Computed values

With r²SCAN, we obtain for MgAu2Al [P4/mmm] an Im ε_inter at ħω = 3 eV of 4.9 and an Im ε_inter at ħω = 5 eV of 2.6.

Calculations on Ca2Au3Sb [Fmmm] with r²SCAN yield an Im ε_inter at ħω = 0.5 eV of 26, an Im ε_inter at ħω = 0.75 eV of 18, an Im ε_inter at ħω = 1 eV of 26, an Im ε_inter at ħω = 1.25 eV of 30, an Im ε_inter at ħω = 1.5 eV of 24 and an Im ε_inter at ħω = 2 eV of 16.

With r²SCAN, we obtain for Ca3Pt2Sb3 [Cmcm] an Im ε_inter at ħω = 3 eV of 11 and an Im ε_inter at ħω = 5 eV of 7.4.

Calculations on Rh2Pt3 [I4/mmm] with r²SCAN yield an Im ε_inter at ħω = 0.5 eV of 277, an Im ε_inter at ħω = 0.75 eV of 122, an Im ε_inter at ħω = 1 eV of 60, an Im ε_inter at ħω = 1.25 eV of 44, an Im ε_inter at ħω = 1.5 eV of 34 and an Im ε_inter at ħω = 2 eV of 24.

Calculations on Y6Ir5Au [Immm] with r²SCAN yield an Im ε_inter at ħω = 3 eV of 8.5 and an Im ε_inter at ħω = 5 eV of 11.

With r²SCAN, we obtain for NaCeAu2P2 [P-3m1] an Im ε_inter at ħω = 0.5 eV of 9.1, an Im ε_inter at ħω = 0.75 eV of 6.1, an Im ε_inter at ħω = 1 eV of 5.8, an Im ε_inter at ħω = 1.25 eV of 11, an Im ε_inter at ħω = 1.5 eV of 12 and an Im ε_inter at ħω = 2 eV of 15.

Calculations on BaCa3Rh [Imm2] with r²SCAN yield an Im ε_inter at ħω = 0.5 eV of 52, an Im ε_inter at ħω = 0.75 eV of 48, an Im ε_inter at ħω = 1 eV of 33, an Im ε_inter at ħω = 1.25 eV of 18, an Im ε_inter at ħω = 1.5 eV of 13 and an Im ε_inter at ħω = 2 eV of 8.9.

Calculations on Cu2AuAl [I4/mmm] with r²SCAN yield an Im ε_inter at ħω = 0.5 eV of 59, an Im ε_inter at ħω = 0.75 eV of 31, an Im ε_inter at ħω = 1 eV of 13, an Im ε_inter at ħω = 1.25 eV of 16, an Im ε_inter at ħω = 1.5 eV of 25 and an Im ε_inter at ħω = 2 eV of 11.